Q: What does r2SCAN+rVV10 give for a C atom (in C11H10Co2O5; bonded to O and Co, and to 3 W of the surface; one of 3 alike) of the adsorbed product of the step CCTBA → CO* + C11H10Co2O5* (CCTBA dissociates at its Co-C bond) on bare W(110) (coverage 0.88 per nm²) (remark: the product may have lower forms)?
A: The bond length C-O is 1.27 Å, the bond length C-Co is 1.86 Å, the shortest bond length C-W (to the surface) is 2.20 Å, the longest bond length C-W (to the surface) is 2.47 Å and the height above the adsorbate-free surface's top heavy atom is 1.7 Å.

Task: estimate the r2SCAN+rVV10 result for a C atom (bonded to O and 2 C, and to C of the surface; one of 2 alike) of intact adsorbed acetylacetone (enol) on symmetrically dimerized bare diamond(100)(2×1) surface (adsorption density 0.99 nm⁻²) (remark: at best metastable, as a reacted form is lower).
Answer: bond length C-O 1.41 Å, shortest bond length C-C 1.51 Å, longest bond length C-C 1.57 Å, bond length C-C (to the surface) 1.57 Å and height above the adsorbate-free surface's top heavy atom 1.6 Å